Computed values

Compound, Symmetry, Theory, Result
Ba2CuNi2, R-3m, r2SCAN, calculated band gap 0.00 eV
MgO4TiV, P4_122, r²SCAN+U, shear modulus 63 GPa; Young's modulus 167 GPa
Ag2SiTe3, Cc, r2SCAN, magnetic moment 0.00 μB/atom
NZn3Zr3, Fd-3m, r2SCAN, density 7.29 g/cm³; energy above competing phases -23 meV/atom; cohesive energy 4.60 eV/atom; states at Fermi level 0.54 per eV per atom
Ca2YN2, R-3m, "r²SCAN+rVV10, for the best-conducting or the mean polarisation", photon energy at which transitions between bands give an ε2 of 1 for the best-conducting or the mean polarisation 1.88 eV; energy of the lowest plasmon for the best-conducting or the mean polarisation 1.17 eV
TlGdTi2O6, Cmc21, r2SCAN, lowest optical vibration at Γ 51 cm⁻¹
Ba4FeO12SrTa2, C2/m, r²SCAN+U, volume 14.8 Å³/atom
MgN4TaTi2, P4/mmm, r2SCAN, redness a* less yellowness b* -12